First-principles data

| Compound | Symmetry | Functional | Result |
|---|---|---|---|
| Nb$_{2}$TiVS$_{6}$O$_{2}$ | No. 12 | r2SCAN | D(E) averaged from about 0.4 eV below to about 0.4 eV above E$_{F}$ 0.258 states/eV per atom; spin polarisation near the Fermi level 41.64 %; largest on-site spin moment 1.748 Bohr magnetons |
| V$_{6}$Pd$_{3}$NiAg$_{2}$ | No. 12 | PBEsol | formation energy 0.01 eV per atom |